First-principles data

r²SCAN gives Co$_7$NiSi$_{16}$ (space group Fm-3m) a bulk elastic modulus of 196 GPa. r2SCAN+rVV10 predicts that Ga$_2$Te$_3$ (space group Cc) has a bulk elastic modulus of 31 GPa. r²SCAN gives Gd$_3$BiO$_3$ (space group C2/m) a bulk elastic modulus of 98 GPa. r²SCAN predicts that GaSnO3 (space group P-31m) has a bulk elastic modulus of 109 GPa.